DFT results

- rhombohedral ordered Mg₀.₄Hg₀.₂Zn₀.₄Te (#160), sheared by +6.75% between the [0001] and [112̄0] axes: HSE calculated band gap 1.40 eV
- orthorhombic niobium subcarbide (#58): HSE (remark: doubtful: it includes the strain energy of another functional's geometry) energy relative to the P-3m1 structure 3.71 meV/atom
- hexagonal barium monoaluminate (#182), sheared by +1.8% between the [11̄00] and [0001] axes: rigid-ion Morse (force field) energy relative to the unstrained cell 0.205 meV/atom, shear stress 0.212 GPa
- monoclinic Ag₂NaInI₄ (#10), at the lattice parameters of K₂NaInI₄: r²SCAN lowest optical phonon at the zone centre (negative if imaginary) -53.32 cm⁻¹, mean electronic relative permittivity 4.574, long-wavelength refractive index (mean over directions) 2.139